Calculated properties

r2SCAN with HSE06 band edges predicts that interstitial Li in PrLiO2 in P21/c, #14 (remark: further charges may be stable) has a number of singly occupied orbitals in the +1 charge state of 0.00 and a number of singly occupied orbitals in the 0 charge state of 1.
r²SCAN gives the (11-22) surface plane of Sn3Zr5Se in P63/mcm, #193 (terminated by Sn over 2 Zr) a surface energy of 1.3 J/m².
r²SCAN gives interstitial F neighboring Zr-site Nb in monoclinic zirconia in P21/c, #14 (remark: Nb_Zr–F_i(+2) can rearrange into a lower defect; Nb_Zr–F_i(+2) is lower with its parts further apart; Nb_Zr–F_i can rearrange into a lower defect; the host may rearrange around Nb_Zr–F_i(+2)) a (+2/+1) thermodynamic transition level above the valence band edge of -0.25 eV.
r²SCAN gives the (10-12) surface plane of Zn2CaAs2 in P-3m1, #164 (terminated by As over Zn, from the bulk band edges) a valence band maximum below the vacuum level of 4.5 eV.
r2SCAN with HSE06 band edges gives interstitial H in TaSmNaKO5 in P4/nmm, #129 (remark: 4f levels left out) a (+1/-1) thermodynamic transition level above the valence band edge of 3.22 eV and a (+1/-1) thermodynamic transition level below the conduction band edge of 1.85 eV.
r2SCAN+rVV10 with HSE06 band edges predicts that O vacancy in AgVO3·H2O in Pnma (site 4c at 0.45 0.25 0.84) has a (+2/+1) thermodynamic transition level above the valence band edge of 1.37 eV, a (+2/+1) thermodynamic transition level below the conduction band edge of 1.96 eV, a (+1/0) thermodynamic transition level above the valence band edge of 1.75 eV, a (+1/0) thermodynamic transition level below the conduction band edge of 1.58 eV, a (0/-1) thermodynamic transition level above the valence band edge of 2.05 eV and a (0/-1) thermodynamic transition level below the conduction band edge of 1.28 eV.
HSE predicts that the (10-10) surface plane of neodymium perchlorate in P63/m, #176 (terminated by a half layer of O over a half layer of O and Cl, from the bulk band edges) (remark: 4f levels left out) has a valence band maximum below the vacuum level of 10.2 eV.
HSE gives interstitial H in SnMg4Se6 in Cc, #9 a (+1/-1) thermodynamic transition level above the valence band edge of 1.87 eV and a (+1/-1) thermodynamic transition level below the conduction band edge of 0.81 eV.